At the DFT-r2SCAN level, Li3V4O12 in P1 shows a volume of 10.2 Å³/atom.
According to r2SCAN+rVV10, the AgPN2(100) surface in I-42d has an ionization energy of 5.56 eV.
At the DFT-r2SCAN level, Ni2Zn2Ge in P-3m1 shows a volume of 13.4 Å³/atom.
At the r2SCAN+rVV10 level, La4CoIn in C2/m shows a density of 6.84 g/cm³, an energy above competing phases of 22 meV/atom, a cohesive energy of 4.33 eV/atom and a states at Fermi level of 0.84 per eV per atom.
At the DFT-r2SCAN level, CaMg5O6 in C2/m shows a density of 3.54 g/cm³, an energy above competing phases of 66 meV/atom and a cohesive energy of 5.25 eV/atom.
At the DFT-r2SCAN level, Mg2Si in Pnma shows a resistivity at 300 K of a square wire 8 nm wide in r2SCAN, with any correction for spin-orbit coupling of 92.1 μΩ cm, a Drude lifetime of the electrons at 300 K in r2SCAN, with any correction for spin-orbit coupling of 17.1 fs, a phonon-limited resistivity at 77 K by Ziman's formula of 8.10 μΩ cm, a plasma energy in r2SCAN, with any correction for spin-orbit coupling of 2.19 eV, a rise of the phonon-limited resistivity with temperature at 300 K in r2SCAN, with any correction for spin-orbit coupling of 0.376 % per K and a ratio of the highest to the lowest resistivity by direction in r2SCAN, with any correction for spin-orbit coupling of 1.71.
According to r2SCAN, with independent particles, AgNiPd2O6 in C2/m (gap: own) has a thickness for an optical density of 3 at 193 nm of 77 nm, a film's refractive index n at 193 nm of 1.24 and a film's extinction coefficient k at 193 nm of 1.44.
At the perturbation theory (r2SCAN) level, ordered ZnSe0.25S0.75 in I-42m (temperature: 900, bands: hse06, carriers: electrons, doping: 19) shows an electronic permittivity, as AMSET was given it of 5.7.
At the DFT-r2SCAN level, NiRhGe4 in P4/mmm shows a net magnetic moment of 0.00 μB/atom.
At the DFT-r2SCAN level, the (031) surface of Ag7Al3 in Amm2 shows a surface energy of 0.99 J/m2.
At the Boltzmann equation in r2SCAN+U level, GdMnGe2O7 in Cmme (remark: without scattering by spins) shows a ratio of the best direction's lattice thermal conductivity to the worst's at 300 K by the Boltzmann equation in r2SCAN+U of 1.37, a lattice thermal conductivity in its worst direction at 300 K by the Boltzmann equation in r2SCAN+U of 6.34 W/(m K) and a mean lattice thermal conductivity in r2SCAN+U at 300 K of 7.14 W/(m K).
At the DFT-r2SCAN level, Ti8CN3 in Cmmm shows a net magnetic moment of 0.00 μB/atom.
At the r2SCAN+rVV10 level, HfNbSn in I4/mmm shows a bulk modulus of 139 GPa.
At the r2SCAN+U level, La4MgMo2O12 in R-3 shows a net magnetic moment of 0.00 μB/atom.
At the r2SCAN+rVV10 level, Gd3FeO6 in Cmc21 shows a density of 7.53 g/cm³, an energy above competing phases of 4 meV/atom and a cohesive energy of 6.77 eV/atom.
At the DFT-r2SCAN level, beta-tellurium(VI) oxide shows a net magnetic moment of 0.00 μB/atom.
At the DFT-PBEsol level, the (110) surface of Mo3Ir in Pm-3n shows a work function of 4.39 eV.
According to DFT-r2SCAN, SrIr2Si2 in I4/mmm has a shear modulus of 92 GPa and a Young's modulus of 218 GPa.
According to DFT-PBEsol, Zr4AlN2 in P63/mmc (remark: the magnetic order is undecided) has a largest atomic moment of 0.07 μB, a magnetisation of 0.05 T and a size of the spin polarisation at Fermi level of 18 %.
According to r2SCAN with the coupling to phonons, Mg3TiNi2 in Fd-3m has a Sommerfeld coefficient γ in r2SCAN, with any correction for spin-orbit coupling of 7.46 mJ/(mol K²).
At the DFT-r2SCAN level, lanthanum orthotantalate in Cmc21 shows a formation energy of -3.53 eV/atom.
According to r2SCAN+U, Li4Ni3Mn5O16 in P2/m has a formation energy of -1.83 eV/atom.
According to HSE06 with spin-orbit coupling where it matters, over all directions, MgGa2SiN4 in I-42m has a mean electron effective mass of 0.30 m_e.
At the Boltzmann equation in the hybrid HSE06 level, alpha-manganous sulfate (temperature: 300) shows a mean width of the phonons, as a share of their frequency, at 300 K by the Boltzmann equation in HSE06 of 3.60 % and a share of the lattice thermal conductivity that is tunnelling between modes at 300 K by the Boltzmann equation in HSE06 of 12.00 %.
At the DFT-r2SCAN level, Pr3Cu4Sn4 in Immm (remark: 4f moments left out) shows a net magnetic moment of 0.00 μB/atom.
According to DFT-r2SCAN, the (110) surface of Ga2SbP in I-42d has an ionization energy of 5.09 eV.
According to DFT-r2SCAN, Ba6Sr2Ni in Fm-3m has a formation energy of 0.01 eV/atom.
According to DFT-r2SCAN, OsO3 in Fd-3m has a density of 6.18 g/cm³, a cohesive energy of 5.12 eV/atom and a states at Fermi level of 0.357 per eV per atom.
According to DFT-r2SCAN, potassium zinc orthophosphate in Pna21 has a density of 3.26 g/cm³, an energy above competing phases of 10 meV/atom and a cohesive energy of 4.75 eV/atom.
At the r2SCAN+rVV10, with independent particles level, B20 cobalt monosilicide shows a film's extinction coefficient k at 248 nm of 1.81 and a film's refractive index n at 248 nm of 3.30.
According to DFT-r2SCAN, LaCO in C2/m has a net magnetic moment of 0.00 μB/atom.
According to Boltzmann equation in r2SCAN+rVV10, Cu2GaBS4 in I-4 has a share of the lattice thermal conductivity that is tunnelling between modes at 300 K by the Boltzmann equation in r2SCAN of 1.50 %, a ratio of the best direction's lattice thermal conductivity to the worst's at 300 K by the Boltzmann equation in r2SCAN of 1.05, a lattice thermal conductivity in its worst direction at 300 K by the Boltzmann equation in r2SCAN of 7.53 W/(m K), a mean width of the phonons, as a share of their frequency, at 300 K by the Boltzmann equation in r2SCAN of 1.76 % and a mean lattice thermal conductivity at 300 K by the Boltzmann equation in r2SCAN of 7.66 W/(m K).